First-principles data

Calculations on Hf2Si5C4Ge3 (space group R3m) (at 1 GPa) with DFT (r2SCAN) yield an atomic volume of 15.6 Å³/atom.

Calculations on V3IrN (space group Pm-3m) with hybrid DFT (HSE06) yield a heat of formation of -0.81 eV/atom.

With vdW-DF-cx, we obtain for IrGe (space group Pnma) a density of states within about 0.2 eV of the Fermi energy of 0.548 states/eV per atom.

Calculations on MgTiCdGa (space group Pmmm, no. 47) (-1% biaxial strain in the (010) plane) with DFT (r2SCAN) yield a density of states within about 0.2 eV of the Fermi energy of 0.454 states/eV per atom, an average Fermi velocity of 4.478 10⁵ m/s, an E(ε) − E(0) of 2.159 meV/atom and a mean in-plane normal stress in the tension-positive convention of -1.745 GPa.